Computed values

Calculations on Y4InSe3 in I4/mmm with r2SCAN yield a density of states within about 0.4 eV of the Fermi level of 0.298 states/eV per atom.
With r2SCAN, we obtain for a neutral In-on-Ca antisite in Ca6InO8 in Fm-3m (30-atom cell) a density of states within about 0.4 eV of the Fermi level of 0.433 states/eV per atom.
With HSE06, we obtain for V_Rh⁰ (next to 10 Rh and 2 Ru) in monoclinic Ru₅Rh₇ in P2/m (24-atom cell) a density of states within about 0.4 eV of the Fermi level of 0.837 states/eV per atom.
Calculations on Sc_In in rock salt indium(II) selenide in Fm-3m (1 in 16) with SG4 yield a density of states within about 0.4 eV of the Fermi level of 0.419 states/eV per atom.
Calculations on Co3Ga2Ge2 in C2/m with HSE06 yield a density of states within about 0.4 eV of the Fermi level of 0.305 states/eV per atom.
Calculations on V_Al⁰ (next to 4 Co and 4 Ni) in tetragonal Co₂PtNi₂Al₅ in P4mm (40-atom cell) with r2SCAN yield a density of states within about 0.4 eV of the Fermi level of 0.415 states/eV per atom.
With HSE06, we obtain for trigonal Mg₃RhPt₂ in P-3m1 a density of states within about 0.4 eV of the Fermi level of 0.176 states/eV per atom.
With BLYP, we obtain for Li3Tl in Fm-3m a density of states within about 0.4 eV of the Fermi level of 0.401 states/eV per atom.
With HSE06, we obtain for Ir substituting for Co in ZrCo4Au in F-43m (1 in 16) a density of states within about 0.4 eV of the Fermi level of 0.319 states/eV per atom, a spin polarisation near the Fermi level of -7.80 % and a largest spin moment on one atom of 2.115 μB.
Calculations on Sc4AsTe2Se2 in C2/m with WC yield a density of states within about 0.4 eV of the Fermi level of 0.380 states/eV per atom.
Calculations on Cᵢ⁰ in tetragonal V₂Pt₃ in I4/mmm (25-atom cell) with r2SCAN+SOC yield a density of states within about 0.4 eV of the Fermi level of 0.745 states/eV per atom.
Calculations on V_Cu⁰ in A-site-ordered perovskite YFe₄Cu₃O₁₂ (40-atom cell) with WC yield a density of states within about 0.4 eV of the Fermi level of 0.526 states/eV per atom, a spin polarisation near the Fermi level of -19.21 %, a net spin moment of the cell of 21.87 μB and a largest spin moment on one atom of 2.401 μB.
With PBEsol, we obtain for Li_Si in alpha-dicobalt silicide (1 in 8) a density of states within about 0.4 eV of the Fermi level of 1.086 states/eV per atom, a net spin moment of the cell of 0.000 μB and a largest spin moment on one atom of 0.000 μB.
Calculations on W2TiMoS8 in P3m1 with rVV10 yield a density of states within about 0.4 eV of the Fermi level of 0.161 states/eV per atom.
With PBEsol, we obtain for trigonal HgGeTe in P3m1 a density of states within about 0.4 eV of the Fermi level of 0.275 states/eV per atom.
Calculations on a neutral Pd-on-Fe antisite (next to 4 Fe, 6 Pd and 2 Pt) in Fe3PtPd2 in Cmmm (36-atom cell) with r2SCAN yield a density of states within about 0.4 eV of the Fermi level of 0.617 states/eV per atom, a spin polarisation near the Fermi level of -55.77 %, a net spin moment of the cell of 60.24 μB and a largest spin moment on one atom of 3.251 μB.
With r2SCAN, we obtain for tetragonal Cu₂Ge in P4/nmm a density of states within about 0.4 eV of the Fermi level of 0.322 states/eV per atom.
With BLYP, we obtain for Y_La⁰ (site 3 of 3) in trigonal La₇YCo₃ in P3 (33-atom cell) a density of states within about 0.4 eV of the Fermi level of 1.195 states/eV per atom.
Calculations on V_In⁰ in tetragonal Rh₂NiInB in P4/mmm (30-atom cell) with r2SCAN yield a density of states within about 0.4 eV of the Fermi level of 0.679 states/eV per atom.
Calculations on a neutral Si-on-Ru antisite (site 3 of 3) in Ti4Ru5Si in P4/mmm (40-atom cell) with PBEsol yield a density of states within about 0.4 eV of the Fermi level of 0.380 states/eV per atom.
With vdW-DF2, we obtain for V_Sc⁰ in tetragonal Y₅ScAl₄ in P4/mmm (40-atom cell) a density of states within about 0.4 eV of the Fermi level of 0.785 states/eV per atom.
Calculations on trigonal Ge₃Si₇C₂ in P3m1 with PBEsol yield a density of states within about 0.4 eV of the Fermi level of 0.130 states/eV per atom.
Calculations on tetragonal CuIrIn₄ in P4/mmm with PBEsol yield a density of states within about 0.4 eV of the Fermi level of 0.416 states/eV per atom.
Calculations on Rh2AgAu3Zn6 in I4mm with AM05 yield a density of states within about 0.4 eV of the Fermi level of 0.265 states/eV per atom.